Computed values

At the PBEsol level, the (11$\bar{2}$0) surface plane of rhombohedral Pb$_4$SnSSe$_4$ (space group R3m) (4.3 Å thick layer) shows an E$_{vac}$ − E$_{CBM}$ of 3.32 eV. According to r2SCAN+D4, the (11$\bar{2}$0) surface plane of rhombohedral MgHg$_3$SeTe$_3$ (space group R3m) (11.3 Å thick layer) has an E$_{vac}$ − E$_{CBM}$ of 4.44 eV. According to r2SCAN, the (11-20) surface of Ga3Al2N3P2 (space group R3m) (5.1 Å film) has an E$_{vac}$ − E$_{CBM}$ of 4.13 eV. According to HSE06, a (100) slab of SrRbCl2Br (space group P4/mbm) (11.4-Å-thick slab) has an E$_{vac}$ − E$_{CBM}$ of 1.94 eV.